| compound | symmetry | case | theory | remark | result |
|---|---|---|---|---|---|
| SiH₄ adsorbate on the Ti-terminated face of bare TiN(111) | - | coverage 1.08 per nm², reacted: split into SiH2 (on Ti) and 2 × H (on Ti), 2 Si-H bonds opened | rev-vdW-DF2 | may include a change of the slab's magnetic state | shortest bond from adsorbate Si to surface Ti 2.45 Å |
| Dy2O3 | Ia-3 | As on O's site, with the pure elements as reservoirs | r2SCAN with HSE06 band edges | the guest's 4f shell is frozen; not checked against measurements | formation energy with the Fermi level at midgap 7.24 eV; energetically most favorable charge state, Fermi level halfway between VBM and CBM 1 e |
| a-InZnO (In:Zn = 5:1) | - | In atom (bonded to 6 O at 2.07 to 2.33 Å), defect-free, quenched sample 2 | r2SCAN with semicore states | such values missed their lab check, which had only other elements; a learned potential made the glass | ¹¹⁵In quadrupolar coupling constant C_Q -202 MHz |
| Sn substituting for one Si atom at a depth of 2.7 Å in Si-terminated IrSi(011) | - | axes b < a < c | rev-vdW-DF2 | - | height h of Sn above the top atoms of the bare surface -2.46 Å; Sn off-centering distance 0.21 Å; shortest d(Sn–Ir) 2.58 Å; shortest d(Sn–Si) 2.92 Å; partial charge on Sn from Bader analysis 0.95 e; greatest distance moved by a host atom 0.46 Å |
| reaction Ni(CH2CHCH2)(Cp)* → Ni(cyclo[CCHCHCHCH])(CH2CHCH2)* + H* on Al/Ni-terminated NiAl(110) precovered with 0.6 Ni(Cp) per nm² | - | 1.64 nm² cell | RPBE//rev-vdW-DF2 | DFT didn't follow the whole path | transition-state energy relative to the separately adsorbed products 1.16 eV; TS energy vs. gas-phase reactant 1.55 eV |
| t-phase HfO₂ (P42/nmc) with 3.12% Be (cation-site basis) and 1.56% compensating O vacancies (O-site basis) | - | clamped to the polar phase's (111) plane at +2% biaxial strain, in its own lowest orientation, one quasi-random Hf31BeO63 cell | PBEsol | the same calculation in r2SCAN+rVV10 missed its lab check; the tetragonal cell is distorted, and is tetragonal only on average | mean static relative permittivity at constant strain 28.8; clamped static out-of-plane κ for a fourfold axis about 55° to the film normal 25.0; minimum principal static dielectric constant (clamped, constant strain) 21.5; intermediate principal static dielectric constant at constant strain 28.7; maximum principal static dielectric constant, strain-clamped 36.1 |
| [Cu(NH₃)(H₂O)₄]²⁺(aq) | - | square pyramidal, doublet | B3LYP-D4/C-PCM with no outer waters | - | Cu–NH3 bond length 1.979 Å; shortest Cu–O(water) distance 2.011 Å; longest Cu–O(H2O) bond 2.232 Å |
| Ir/Co(0001) (single adatom) | - | - | RPBE | - | minimum adatom–Co distance in the ground-state adsorption geometry 2.36 Å; adsorption height at the most stable site, measured from the clean surface's topmost atom 1.84 Å; net atomic charge from Bader analysis at the most stable site -0.45 e; size of the adatom's Hirshfeld spin moment at its lowest-energy binding site 1.45 μ_B; hcp−fcc hollow-site energy difference -0.110 eV |
| conversion of adsorbed AlI₃ and adsorbed RhCl₃ into adsorbed AlClI₃ and adsorbed RhCl₂ on Al/Rh-terminated RhAl(110) | - | - | harmonic transition-state theory on optB88-vdW//rev-vdW-DF2 | the same calculation in rev-vdW-DF2 missed its lab check on barriers; close to its periodic image, so may depend on the cell's size; further bonds break past the saddle | log10 of the forward rate constant in s⁻¹ at 200 °C, per site at unit coverages 10.6; log10 of the forward rate constant in s⁻¹ at 300 °C, per site at unit coverages 10.8; log10 of the forward rate constant in s⁻¹ at 400 °C, per site at unit coverages 10.9; log10 of the reverse rate constant in s⁻¹ at 300 °C, per site at unit coverages 6.3 |
| SrTiO₃ (perovskite, 8 f.u. cell, 4 Ca in place of Sr) | - | one quasi-random cell, (001) film at -3% biaxial strain, space group P42mc, pseudocubic axes a ≤ b, single domain at 0 K and fixed strain | r2SCAN+rVV10 with PBEsol's Born charges and ε∞ | this method missed its lab check; the perovskite cell's tilts and polarity may come from its cation order; for one orientation of the dopants; the cell is polar, so this may be a frozen ferroelectric's response; omits the quantum motion that keeps real SrTiO3 non-polar | Tr(ε_static)/3 40.2; static out-of-plane permittivity 27.8; a-axis static dielectric constant 46.5; zero-frequency dielectric constant for E ∥ b 46.5; c-axis static κ 27.8 |
| β-Si3N4(0001) with 6.0 NH2 and 6.0 NH per nm² | - | etch step (*N)2(*NH)SiF + CHF3(g) → (*N)2SiF2 + *NH(CHF2) (CHF3 breaking the Si-N back bond (to *NH)), 1.50 nm² cell | HSE06-D3(BJ)//r2SCAN+rVV10 | not checked against measurements | energy of adsorption before the reaction step (negative if bound) -0.31 eV; reaction energy referenced to the separated reactants 2.99 eV |
| vacuum-separated Hf₀.₅Zr₀.₅O₂ (100) slab containing 6 cation planes and constructed from the non-centrosymmetric orthorhombic structure (space group Pca2_1) | - | polar axis c, Hf and Zr in alternate planes, 2×1 cell, bare | r2SCAN+rVV10 | not checked against measurements | polar displacement at the film center normalized to the bulk value (along the bulk polar direction) 81 %; mid-film cation–anion polar displacement (in-plane magnitude) 0.236 Å; polar cation shift u_⊥ w.r.t. anions (film center, toward the + face) 0.007 Å |
| WS₂ (6 ML, layer sequence AbA BcB AbA BcB AbA BcB) | - | sites lettered from the bottom, anions in capitals | r2SCAN+rVV10 | - | cell parameter a (kept at the isolated-layer value) 3.173 Å; ΔV (top vacuum − bottom vacuum) -52.6 mV; vertical electric polarisation P_2D (upwards taken as positive) -0.466 pC/m |
| Co–Ir pair (neutral atoms, isolated) | - | lowest electronic state found, relative to the separate atoms | scalar-relativistic ωB97M-V | not checked against measurements; lacks spin-orbit coupling, which matters here | interatomic potential energy U(r) at r = 1.6 Å 5.293 eV; interatomic potential energy U(r) at r = 1.8 Å 0.312 eV; interatomic potential energy U(r) at r = 2 Å -1.263 eV |
| gaseous Ti(NH2)(NMe2)2 | - | name: amidobis(dimethylamido)titanium | ωB97M-V//ωB97X-D3(BJ) | a ground state's spin is unsure; the ion is at best metastable | Ti 3d AO contribution to the excess-electron MO (optimized anion) 72 %; Ti 4s AO contribution to the excess-electron MO (optimized anion) 13 %; excess-electron MO fraction outside the free atoms' occupied AO shells (optimized anion) 9 %; root-mean-square orbital radius r_rms of the excess electron (relaxed anion) 1.7 Å |
| AlCl₃ on unpassivated amorphous HfO₂ | - | coverage 0.84 per nm², intact | ωB97M-V//r2SCAN+rVV10 | not checked against measurements; one small patch, and a learned potential made the glass | adsorption energy with respect to 1/2 Al₂Cl₆(g) -3.10 eV |